| Crystal | System | Functional | Remark | Result |
|---|---|---|---|---|
| freestanding HfO2 membrane with (101) faces and 5 cation layers, derived from the tetragonal P42/nmc polymorph | indexed on a 3.6 × 3.6 × 5.2 Å cell, with 2 H2O taken up on each face per 45 Å² cell | PBEsol on r²SCAN+rVV10 geometries | the same calculation in r2SCAN+rVV10 missed its lab check; it may have no barrier to the lower form; only metastable | surface energy γ (mean of both faces, relative to the crystal and free H2O at 0 K) 0.19 J/m²; total-energy change on adsorption per H2O added to the pristine slab (negative if stabilizing) -1.470 eV |
| vacuum-separated Hf0.5Zr0.5O2 (010) slab containing 7 cation planes and constructed from the non-centrosymmetric orthorhombic structure (space group Pca2_1) | polar axis c, Hf and Zr in alternate planes, bare | one-shot HSE06 on r²SCAN+rVV10 orbitals and geometries | not checked against measurements | surface energy γ (mean of both faces) 1.90 J/m²; ΔE_tot w.r.t. the bulk P21/c phase 515.3 meV per cation; polymorph energy of the bulk from which the slab was cut, measured from the monoclinic (P21/c) bulk 66.1 meV per cation |
| unsupported (100) nanosheet comprising 6 cationic layers of antipolar Pbca-ZrO2 | indexed on a 10.1 × 5.3 × 5.1 Å cell, with 2 HCl taken up on each face per 27 Å² cell | PBEsol on r²SCAN+rVV10 geometries | not checked against measurements | surface energy γ (mean of both faces, relative to the crystal and free HCl at 0 K) -0.29 J/m²; energy above the monoclinic bulk (space group P21/c), with HCl referenced to the free molecule at 0 K -38.7 meV per cation; polymorph energy of the bulk from which the slab was cut, measured from the monoclinic (P21/c) bulk 41.0 meV per cation; total-energy change on adsorption per HCl added to the pristine slab (negative if stabilizing) -1.680 eV |